Task: estimate the r2SCAN+rVV10 result for monoclinic (P21/c) ZrO2 (clamped to the polar phase's (101) plane at -1% biaxial strain, in its own lowest orientation) (remark: the monoclinic phase is strongly distorted).
Answer: mean Bader charge of Zr 2.69 e and mean Bader charge of O -1.35 e